1. PtAl (No. 198), unsupported (110) film with a thickness of 0.34 nm, made, 6 atomic layers, Al termination top and bottom, bulk-truncated d_12 = 0.65 Å to the mixed Al/Pt layer, 300 K, I ∥ [001]: PBEsol on rescaled r²SCAN geometries (remark: not checked against measurements) ballistic conductance per unit width for a Fermi level shift of -0.2 eV 4.35 G₀/nm, ballistic conductance per unit width for a Fermi level shift of -0.1 eV 4.53 G₀/nm, ballistic conductance per unit width for a Fermi level shift of +0.1 eV 4.86 G₀/nm, ballistic conductance per unit width for a Fermi level shift of +0.2 eV 4.33 G₀/nm
2. tungsten monocarbide (No. 187), unsupported (0001) film with a thickness of 2.41 nm, made, conduction along [11-20] at 300 K, 17 layers of atoms, each face ending in tungsten: PBEsol on rescaled r²SCAN geometries (remark: not checked against measurements) ballistic conductance per unit width for a Fermi level shift of -0.2 eV 13.9 G₀/nm, ballistic conductance per unit width for a Fermi level shift of -0.1 eV 11.7 G₀/nm, ballistic conductance per unit width for a Fermi level shift of +0.1 eV 9.96 G₀/nm, ballistic conductance per unit width for a Fermi level shift of +0.2 eV 8.65 G₀/nm
3. iridium (No. 225), unsupported (111) film with a thickness of 1.11 nm, made, slab of 5 atomic layers, ordered O adlayer (7.8 atoms/nm²) on the top surface, 300 K, transport along [10-1]: r²SCAN (remark: not checked against measurements) ballistic conductance per unit width for a Fermi level shift of -0.2 eV 20.6 G₀/nm, ballistic conductance per unit width for a Fermi level shift of -0.1 eV 20.8 G₀/nm, ballistic conductance per unit width for a Fermi level shift of +0.1 eV 20.0 G₀/nm, ballistic conductance per unit width for a Fermi level shift of +0.2 eV 17.8 G₀/nm
4. aluminium (No. 225), unsupported (111) film with a thickness of 1.15 nm, made, slab of 5 atomic layers, ordered Cl adlayer (7.3 atoms/nm²) on the top surface, 300 K, transport along [10-1]: r²SCAN (remark: not checked against measurements; the adsorbed atoms are so close that they probably repel and overlap) ballistic conductance per unit width 14.0 G₀/nm, conductance per unit cross-section in the ballistic limit 0.944 ×10¹⁵ S/m², ballistic conductance per unit area relative to bulk 0.687, conductivity ratio σ/σ_bulk assuming equal, constant relaxation times 0.437, fraction of the adsorbate-free film's ballistic conductance along the same lattice direction 0.683
5. rhodium aluminide (No. 221), unsupported (110) film with a thickness of 0.63 nm, made, 3 atomic layers thick, [1-10] transport direction, T = 300 K: RPBE on rescaled r²SCAN geometries (remark: not checked against measurements) ballistic conductance per unit width 5.47 G₀/nm, conductance per unit cross-section in the ballistic limit 0.662 ×10¹⁵ S/m², ballistic conductance per unit area relative to bulk 1.58, conductivity ratio σ/σ_bulk assuming equal, constant relaxation times 1.15
6. tungsten silicide (No. 139), unsupported (110) film with a thickness of 1.82 nm, made, 8 atomic layers thick, [1-10] transport direction, T = 300 K: PBEsol on rescaled r²SCAN geometries (remark: not checked against measurements) ballistic conductance per unit width 9.49 G₀/nm, conductance per unit cross-section in the ballistic limit 0.405 ×10¹⁵ S/m², ballistic conductance per unit area relative to bulk 2.95, conductivity ratio σ/σ_bulk assuming equal, constant relaxation times 1.53
7. IrAl (No. 221), unsupported (110) film with a thickness of 0.85 nm, made, 4 atomic layers thick, [1-10] transport direction, T = 300 K: RPBE on rescaled r²SCAN geometries (remark: not checked against measurements) ballistic conductance per unit width for a Fermi level shift of -0.2 eV 7.36 G₀/nm, ballistic conductance per unit width for a Fermi level shift of -0.1 eV 6.75 G₀/nm, ballistic conductance per unit width for a Fermi level shift of +0.1 eV 5.91 G₀/nm, ballistic conductance per unit width for a Fermi level shift of +0.2 eV 5.46 G₀/nm
8. molybdenum (No. 229), unsupported (111) film with a thickness of 1.18 nm, made, 13 atomic layers thick, [10-1] transport direction, T = 300 K: r²SCAN (remark: not checked against measurements) ballistic conductance per unit width for a Fermi level shift of -0.2 eV 9.72 G₀/nm, ballistic conductance per unit width for a Fermi level shift of -0.1 eV 8.40 G₀/nm, ballistic conductance per unit width for a Fermi level shift of +0.1 eV 6.32 G₀/nm, ballistic conductance per unit width for a Fermi level shift of +0.2 eV 7.43 G₀/nm